Computed values

Experimentally, FeO (cubic, Fm-3m) has a shear modulus of 46.8 GPa (single crystal, isotropic average from single-crystal constants, nonstoichiometric wüstite, zero-pressure value of linear fit, GHz ultrasonic interferometry).
Task: estimate the r2SCAN+U+rVV10 result for FeO (I4/mmm).
Answer: shear modulus G 52 GPa and E-modulus 141 GPa

Task: estimate the DFT-HSE06 result for Gd8Bi2O15 (P-3m1).
Answer: theoretical direct band gap 3.48 eV

Task: estimate the DFT-HSE06 result for ZnGaGeN3 (Cc).
Answer: total magnetic moment per atom 0.00 μ_B/atom

Task: estimate the r2SCAN+rVV10 result for Na2PdC2 (P-3m1).
Answer: total magnetic moment per atom 0.00 μ_B/atom

Task: estimate the r2SCAN+rVV10 result for the (0001) surface of LaAl3C3 (P63/mmc).
Answer: surface energy γ 1.68 J m-2

Task: estimate the DFT-r2SCAN result for Ba2CaZrH2O4 (P4/mbm).
Answer: total magnetic moment per atom 0.00 μ_B/atom

Task: estimate the DFT-r2SCAN result for Nb2WAu (P4/nmm).
Answer: total magnetic moment per atom 0.00 μ_B/atom

Task: estimate the DFT-PBEsol result for Fe3Co3B2Sb (P42/mcm).
Answer: total magnetic moment per atom 0.96 μ_B/atom

Task: estimate the DFT-r2SCAN result for GeTa4O12 (I-4).
Answer: crystal density 7.44 g/cm^3, signed distance to the hull of all other phases (positive above) 3 meV atom⁻¹ and atomisation energy per atom 6.97 eV per atom

Q: What does DFT-r2SCAN give for BaMgCdTe3 (Cmcm)?
A: The ΔE_f is -1.17 eV per atom.

Task: estimate the HSE06+D3 result for Hg2InGaAl2S8 (P-4).
Answer: theoretical electronic band gap 3.02 eV

Q: What does DFT-r2SCAN give for CeTh7O16 (Fmmm) (remark: without LO-TO splitting)?
A: The highest Γ-point phonon frequency is 593 cm-1.

Q: What does r2SCAN+U give for a neutral O vacancy in K3Mn2HfO6 (C2)?
A: The ΔM_tot per vacancy is 2 Bohr magnetons.

Task: estimate the r2SCAN+U result for a V(O)[0] center in MgCoHfO4 (P4122) (O-rich).
Answer: formation energy 6.67 eV

Q: What does DFT-r2SCAN give for Ta9In3N4 (P63/mcm)?
A: The total magnetic moment per atom is 0.00 μ_B/atom.

Task: estimate the DFT-r2SCAN result for Hf2ZrAlC2 (P63/mmc).
Answer: ΔE_f -0.88 eV per atom